1. first transition state in the aqueous cleavage of the Si-O bond of Si(OH)3-OSiH3 (a cluster model of SiO2) by HF2⁻ with NH4⁺, 3 further explicit waters, etchant at 1 mol/L, its parts already together, associative path; at this point: Si-F forms: ωB97M-V/SMD//B3LYP-D4 Si-O Wiberg bond order (bond to the leaving group) 0.62, intrinsic atomic orbital charge on the central Si 1.90 e, intrinsic atomic orbital charge on the leaving O -1.02 e, Si-F Wiberg bond order (forming bond) 0.22